crystal	symmetry	system	functional	density of states within about 0.4 eV of the Fermi energy [states/eV per atom]	spin polarization around the Fermi energy [%]	maximum local spin moment [μB]
V3TaO8	Amm2	+1% [010] uniaxial strain, lateral dimensions fixed	DFT-r2SCAN	0.295	99.93	1.697